LDA run on tetragonal LaOSn [P4/nmm, No. 129], (100)-oriented surface, film 6.1 angstroms in thickness finished: density of states within about 0.2 eV of the Fermi energy = 0.179 states/eV per atom
r²SCAN run on orthorhombic Co6IrNi5 [Immm, No. 71], (001)-oriented surface, film 15.7 angstroms in thickness finished: density of states within about 0.2 eV of the Fermi energy = 0.880 states/eV per atom, spin polarisation in the vicinity of the Fermi level = -62.82 %, largest single-site spin moment (m_max) = 2.145 μB
HSE06 run on NiAgZn4 [C2/m], (100) surface, 12.9 Å film finished: density of states within about 0.2 eV of the Fermi energy = 0.197 states/eV per atom
BEEF-vdW run on tetragonal AgCuSb [I4/mmm, No. 139], (001)-oriented surface, film 12.6 angstroms in thickness finished: density of states within about 0.2 eV of the Fermi energy = 0.391 states/eV per atom
GGA-PBEsol run on tetragonal CrP [I41md, No. 109], (100)-oriented surface, film 9.0 angstroms in thickness (remark: doubtful) finished: density of states within about 0.2 eV of the Fermi energy = 0.768 states/eV per atom, spin polarisation in the vicinity of the Fermi level = 12.44 %, largest single-site spin moment (m_max) = 2.708 μB
r2SCAN+SOC run on MnCu2Al Heusler alloy [Fm-3m], (110) surface, 4.1 Å film finished: density of states within about 0.2 eV of the Fermi energy = 0.507 states/eV per atom, largest single-site spin moment (m_max) = 4.116 μB, maximum magnitude of the site-projected orbital moment = 0.005 μB
r²SCAN run on Nb3MoCN2 [Immm] finished: density of states within about 0.2 eV of the Fermi energy = 0.371 states/eV per atom
HSE06 run on Sc2RuZn4 [P4/nmm], (100) surface, 10.0 Å film finished: density of states within about 0.2 eV of the Fermi energy = 0.212 states/eV per atom
GGA-PBEsol run on orthorhombic Nb3Ru [Cmcm, No. 63], (010)-oriented surface, film 9.0 angstroms in thickness finished: density of states within about 0.2 eV of the Fermi energy = 1.083 states/eV per atom
r²SCAN run on Ag2Cu3, thin film exposing the (101) face, thickness ≈ 8 Å, Ir substituted for the outermost Ag finished: density of states within about 0.2 eV of the Fermi energy = 0.540 states/eV per atom
LDA run on orthorhombic Al2NiSc [Cmcm, No. 63], (001)-oriented surface, film 16.6 angstroms in thickness finished: density of states within about 0.2 eV of the Fermi energy = 0.579 states/eV per atom
HSE06 run on Mn3Ge [P63/mmc], (10-11) surface, 6.0 Å film finished: density of states within about 0.2 eV of the Fermi energy = 0.385 states/eV per atom, spin polarisation in the vicinity of the Fermi level = -22.04 %, largest single-site spin moment (m_max) = 3.930 μB
r²SCAN run on cubic AlFeMnTi [F-43m, No. 216], (110)-oriented surface, film 8.2 angstroms in thickness (remark: doubtful) finished: density of states within about 0.2 eV of the Fermi energy = 0.716 states/eV per atom, spin polarisation in the vicinity of the Fermi level = -7.30 %, largest single-site spin moment (m_max) = 3.390 μB
MS-B86bl run on Rh2PtIn [I4/mmm] finished: density of states within about 0.2 eV of the Fermi energy = 1.268 states/eV per atom, mean Fermi speed = 2.204 10⁵ m/s
HSE06 run on MgScZr [I4mm] finished: density of states within about 0.2 eV of the Fermi energy = 0.449 states/eV per atom, mean Fermi speed = 4.238 10⁵ m/s
LDA run on YZrPSe [R3m], (11-20) surface, 3.8 Å film finished: density of states within about 0.2 eV of the Fermi energy = 0.985 states/eV per atom